First-principles data

| formula | space group | case | method | remark | result | observed |
|---|---|---|---|---|---|---|
| H4SnNCl3 | R3 | at 3 GPa | HSE06+D3 | - | change in volume -15.61 % | - |
| SnW2Se6 | #12 | - | rVV10 | - | lowest optical phonon at the zone centre (negative if imaginary) 55.67 cm⁻¹ | - |
| ZrIrCuZn | #119 | - | HSE06 | - | formation energy -0.5 eV per atom | - |
| PbHg2ZnS4 | Pmm2 | - | PET-MAD-S 1.6+D3(BJ) (machine-learned potential) | doubtful: it relaxed to a cell whose proportions differ from the given one's by over 8% | shear modulus (Hill average) 8.86 GPa; Young's modulus (Hill average) 24.72 GPa; highest zone-centre vibration of the computed cell 326.6 cm⁻¹; Poisson's ratio (Hill average) 0.395; longitudinal speed of sound in a polycrystal 2.766 km/s; transverse speed of sound in a polycrystal 1.152 km/s | - |
| Cs2PtS2 | #71 | - | PET-OMAD-S (machine-learned potential) | - | volume 28 Å³ per atom | - |
| Cd3Hg3S2Se4 | #156 | - | PBEsol | - | elastic constant C44 12.65 GPa; Poisson's ratio (Hill average) 0.375; longitudinal speed of sound in a polycrystal 3.318 km/s; transverse speed of sound in a polycrystal 1.485 km/s; elastic Debye temperature 165.6 K | - |
| 2H-WSe2 | - | -3% uniaxial strain parallel to [11-20] | HSEsol | - | computed band gap 1.5 eV | unstrained WSe2 (layer-type, P63/mmc): band gap 1.2 eV |
| Na3TeO4Cl | P-43m | - | MACE-MPA-0 (machine-learned potential) | without LO-TO splitting | highest zone-center phonon frequency 725 cm⁻¹ | - |